Within DFT-HSE06, Si2B11P (Cmc21) is found to have a calculated least direct gap of 3.45 eV. magnesium beryllium oxide (MgBe3O4) (P1) was studied in DFT-HSE06, where its calculated least direct gap equals 6.49 eV and its density equals 3.11 g/cm³. Within r2SCAN+U, Cs3FeI3Br2F (P1) is found to have a calculated least direct gap of 1.72 eV. iron gallium sulfide (FeGa2S5) (Pmn21) was studied in HSE06+D3, where its calculated least direct gap equals 2.14 eV and its density equals 3.69 g/cm³.